DFT results

Compound  Case  Functional  Remark  Equilibrium coverage (200 °C, under 10 Pa of NH3) [per nm²]  Equilibrium coverage (300 °C, under 10 Pa of NH3) [per nm²]  Equilibrium coverage (400 °C, under 10 Pa of NH3) [per nm²]
layer of NH3 adsorbed on the nickel/silicon-terminated (010) face of NiSi (indexed with b < a < c)  surface cell area 1.16 nm²  harmonic free energies on optB88-vdW//rev-vdW-DF2  not checked against measurements; rough, and ignores reactions  0.0  0.0  0.0